First-principles data

CoMgGe (P4/nmm), under biaxial strain of +1.5% in the (001) plane by HISS => lowest zone-center optical phonon frequency (negative if imaginary) 157.5 cm-1
Ni3Co (R-3m), under biaxial strain of +1.6% in the (0001) plane by r2SCAN => lowest zone-center optical phonon frequency (negative if imaginary) 105.2 cm-1
Rb2AsAgCl6 (Fm-3m), with the lattice vectors of Rb2ScAgCl6 by HSE06 => lowest zone-center optical phonon frequency (negative if imaginary) -26.67 cm-1
BaSrNI (P-6m2) by PET-OMat-S (machine-learned potential) => lowest zone-center optical phonon frequency (negative if imaginary) 30.93 cm-1, orientation-averaged phonon thermal conductivity at 300 K 1.323 W/mK, κL perpendicular to c at 300 K 1.607 W/mK, lattice thermal conductivity in the c direction at 300 K 0.755 W/mK, average lattice thermal conductivity of the isotopically pure crystal at 300 K 1.324 W/mK
L12 SnPt3 (Pm-3m) by HSE06 => lowest zone-center optical phonon frequency (negative if imaginary) 94.67 cm-1
Mo3Nb5 (P4/mmm), under biaxial strain of -2% in the (100) plane by SevenNet-l3i5 (machine-learned potential) => lowest zone-center optical phonon frequency (negative if imaginary) 49.84 cm-1
GaInCu2Te2Se2 (P1) by PET-OMAD-S (machine-learned potential) => lowest zone-center optical phonon frequency (negative if imaginary) 52.00 cm-1
Li7O2I3 (I4/mmm) by PBEsol => lowest zone-center optical phonon frequency (negative if imaginary) 54.23 cm-1, mean clamped-ion dielectric constant 4.322, orientation-averaged phonon thermal conductivity at 300 K 1.803 W/mK, κL perpendicular to c at 300 K 2.241 W/mK, lattice thermal conductivity in the c direction at 300 K 0.926 W/mK, average lattice thermal conductivity of the isotopically pure crystal at 300 K 1.812 W/mK
Ga2Al3N5 (R3m) by PBEsol => lowest zone-center optical phonon frequency (negative if imaginary) 93.84 cm-1, mean clamped-ion dielectric constant 5.065, orientation-averaged phonon thermal conductivity at 300 K 122.4 W/mK, κL perpendicular to c at 300 K 147.7 W/mK, average lattice thermal conductivity of the isotopically pure crystal at 300 K 130.4 W/mK, directionally averaged long-wavelength refractive index 2.251
zinc blende MgSe, under biaxial strain of +2.25% in the (111) plane by PBEsol => lowest zone-center optical phonon frequency (negative if imaginary) 258.8 cm-1, orientation-averaged phonon thermal conductivity at 300 K 19.81 W/mK, κL perpendicular to c at 300 K 20.35 W/mK, lattice thermal conductivity in the c direction at 300 K 18.73 W/mK, average lattice thermal conductivity of the isotopically pure crystal at 300 K 21.34 W/mK
InGa2AlSb2As2 (Cm), -3% uniaxial strain along [001] by SevenNet-0 (machine-learned potential) => lowest zone-center optical phonon frequency (negative if imaginary) 50.23 cm-1
CsHO (Cmc21), under biaxial strain of -1.5% in the (001) plane by LDA => lowest zone-center optical phonon frequency (negative if imaginary) 79.64 cm-1